First-principles data

At the DD-PBE0 on HSE06 geometries level, a complex of aluminum-site titanium and a hydrogen interstitial in AlN (charge -2, spin 1, about Cs symmetry, nucleus: Al with 4 N at 1.80 to 1.91 Å, 3.15 Å from the atom with the most spin, mean of 2 alike) (remark: the isotropic part lacks core polarization) shows an a_iso(²⁷Al) of 13.6 MHz and a ²⁷Al anisotropic hyperfine constant b (A∥ = a + 2b) of 0.77 MHz.